rhombohedral KVF3 (#166); r²SCAN+U; density: 3.35 g cm⁻³; energy relative to competing phases: 37 meV per atom
spinel CdRh2O4; DFT (r2SCAN); density: 7.46 g cm⁻³; energy relative to competing phases: -52 meV per atom; cohesive energy per atom: 4.38 eV per atom
monoclinic Sr2GeS4 (#4); DFT (r2SCAN); heat of formation: -1.6 eV per atom
rhombohedral MnFe3CoIr3 (#166); DFT (r2SCAN); cell volume per atom: 13 Å^3/atom
rhombohedral LiErS2 (#166); DFT (r2SCAN); cell volume per atom: 20 Å^3/atom
ZrBr (C2/m); DFT-PBE; heat of formation: -0.9 eV per atom
2H-WSeS (#186); r²SCANh; heat of formation: -0.8 eV per atom
hexagonal SrFe2Al9 (#191); DFT (r2SCAN); computed VBM–CBM gap: 0.0 eV
orthorhombic CsTiF4 (#74); DFT (r2SCAN); computed smallest direct gap: 1.04 eV
Ba2Mg2Ti3O10 (P4/mmm); DFT-PBE; density: 5.17 g cm⁻³; energy relative to competing phases: 133 meV per atom; cohesive energy per atom: 6.05 eV per atom; density of states at the Fermi energy: 0.21 per eV per atom
rhombohedral Tl2S (#166); r²SCAN+rVV10; magnetic moment: 0.0 Bohr magnetons per atom
tetragonal BaAu2S2 (#141); DFT-PBE; density: 7.12 g cm⁻³; energy relative to competing phases: -60 meV per atom; cohesive energy per atom: 3.79 eV per atom
rhombohedral Sc3Co4Al (#166); DFT (r2SCAN); density: 5.79 g cm⁻³; energy relative to competing phases: 53 meV per atom; cohesive energy per atom: 4.63 eV per atom; density of states at the Fermi energy: 0.37 per eV per atom
Na2RuNbO6 (C2/m); DFT (r2SCAN); density: 4.92 g cm⁻³; cohesive energy per atom: 5.25 eV per atom; density of states at the Fermi energy: 0.037 per eV per atom
triclinic CsTlCd2Br6 (#1), spin polarization neglected; DFT (r2SCAN); G-modulus: 5 GPa; modulus of elasticity: 14 GPa
rhombohedral LiGdTe2 (#166); DFT (r2SCAN); bulk modulus B0: 33 GPa
CaRhB (P63/mmc); DFT (r2SCAN); heat of formation: -0.5 eV per atom
orthorhombic Sr2MnInO5 (#46); DFT (r2SCAN); magnetic moment: 0.0 Bohr magnetons per atom
rhombohedral TlCl2 (#160); r²SCAN+rVV10; magnetic moment: 0.0 Bohr magnetons per atom
hexagonal BaAuP (#194); r²SCAN+rVV10; magnetic moment: 0.0 Bohr magnetons per atom
orthorhombic W3CoB (#63); DFT (r2SCAN); density: 15.70 g cm⁻³; energy relative to competing phases: 307 meV per atom; cohesive energy per atom: 6.88 eV per atom; density of states at the Fermi energy: 0.53 per eV per atom
cubic TaNi (#221); DFT (r2SCAN); density: 13.91 g cm⁻³; energy relative to competing phases: 240 meV per atom; cohesive energy per atom: 6.35 eV per atom; density of states at the Fermi energy: 0.85 per eV per atom
monoclinic FeMo(SO4)3 (#7); DFT (r2SCAN) (remark: the magnetic order is undecided); magnetic moment: 0.1 Bohr magnetons per atom
rhombohedral FeAl2CrO6 (#146); DFT (r2SCAN); density: 4.67 g cm⁻³; energy relative to competing phases: 37 meV per atom; cohesive energy per atom: 5.89 eV per atom